DFT results

Ag2CuGaSe4 (space group I-4) by r2SCAN meta-GGA → plasma frequency 2.87 eV, rms Fermi velocity 2.85 ×10⁵ m/s, resistivity times mean free path 20.4 ×10⁻¹⁶ Ω m², lowest plasma frequency 2.84 eV, highest plasma frequency 2.88 eV, resistivity times mean free path along best axis 19.6 ×10⁻¹⁶ Ω m²
TiCoPdSn (space group No. 119) by r2SCAN meta-GGA → magnetisation 0.23 T, spin polarisation at Fermi level -37 %
CsAs3O8 (space group No. 15) by r2SCAN meta-GGA → nearest neighbours (As–O) 1.69 Å, nearest neighbours (Cs–O) 3.10 Å
Sr3Ca4Ag4 (space group No. 71) by r2SCAN meta-GGA → interband ε2 (0.5 eV) 61, interband ε2 (0.75 eV) 43, interband ε2 (1 eV) 30, interband ε2 (1.25 eV) 23, interband ε2 (1.5 eV) 14, interband ε2 (2 eV) 5.3
MnNi5Zn2 (space group No. 139) by r2SCAN meta-GGA → largest spin moment within a sphere 3.56 μB
IrZn5 (space group No. 65) by r2SCAN meta-GGA → resistivity times mean free path along worst axis 12.5 ×10⁻¹⁶ Ω m²
α-Sr2CrO4 by r2SCAN+U → electrons per atom (filled shells, Cr 3d) 4.0, band centre from the valence band top (filled shells, Cr 3d) -3.28 eV, electrons per atom (filled shells, O 2p) 5.1, band centre from the valence band top (filled shells, O 2p) -2.56 eV
Cs2MgInSb2 (space group No. 72) by r2SCAN+rVV10 → absorption of a small sphere in water (400 to 700 nm) 12 μm²/μm³, absorption of a small sphere in water (700 to 1350 nm) 3.4 μm²/μm³